Computed values

* In2NaPSe2 in I-4m2, (001)-oriented surface: r²SCAN+rVV10 (remark: may be polar) surface energy 0.98 J/m2
* CuNaTe in P6_3/mmc, (10-11)-oriented surface: DFT (r2SCAN) surface energy 0.37 J/m2
* YGeSi in Cmcm, (151) surface: DFT (r2SCAN) surface energy 0.90 J/m2
* AsCd2Sb3Sn2 in C2, (001)-oriented surface: RPBE surface energy 0.30 J/m2
* MoW7 in R-3m, (10-14)-oriented surface: DFT-PBEsol surface energy 3.72 J/m2
* C2CuN3 in Cmcm, (010)-oriented surface: r²SCAN+rVV10 surface energy 0.21 J/m2
* Cu2GeMgTe4 in I-42m, (001)-oriented surface: DFT (r2SCAN) surface energy 0.32 J/m2
* Cu2MoO4 in I41/amd, (001) surface: DFT (r2SCAN) surface energy 0.10 J/m2
* CdGaSbTe in R3m, (01-15)-oriented surface: DFT (r2SCAN) (remark: may be polar) surface energy 0.48 J/m2
* GaInO7Zn4 in P6_3/mmc, (11-20)-oriented surface: DFT (r2SCAN) surface energy 1.18 J/m2
* AuGa3Mg3 in C2/m, (11-1)-oriented surface: DFT (r2SCAN) surface energy 0.79 J/m2
* BaO5RhSr2 in Immm, (012)-oriented surface: DFT (r2SCAN) surface energy 1.05 J/m2
* Ag8GaZn2 in C2/m, (40-3)-oriented surface: DFT (r2SCAN) surface energy 1.01 J/m2
* CdK2O2 in Pbcn, (021)-oriented surface: DFT (r2SCAN) surface energy 0.51 J/m2
* Ag2CdSiTe4 in I-42m, (001)-oriented surface: DFT (r2SCAN) (remark: may be polar) surface energy 0.72 J/m2
* MoO2Sc in C2/c, (111)-oriented surface: r²SCAN+U+rVV10 surface energy 1.12 J/m2
* Au4La3 in R-3, (3-2-12)-oriented surface: DFT (r2SCAN) surface energy 0.86 J/m2
* Al4NiZn in I4/mcm, (114)-oriented surface, spin-unpolarized: DFT (r2SCAN) surface energy 1.29 J/m2
* Lu15BiO16Se8 in Cm, (40-3) surface: DFT (r2SCAN) surface energy 0.74 J/m2
* CdPt5 in P4/mmm, (001)-oriented surface: DFT (r2SCAN) surface energy 1.49 J/m2
* Ba4BiS2 in Cmcm, (131) surface: r²SCAN+rVV10 surface energy 0.52 J/m2
* C6N6O3 in P2_1, (010)-oriented surface: r²SCAN+rVV10 surface energy 0.16 J/m2
* As3SbSn2Zn2 in C2, (20-1)-oriented surface: r²SCAN+rVV10 (remark: may be polar) surface energy 0.83 J/m2
* Ni2In-type GaMnNi, (11-24)-oriented surface: DFT (r2SCAN) surface energy 1.64 J/m2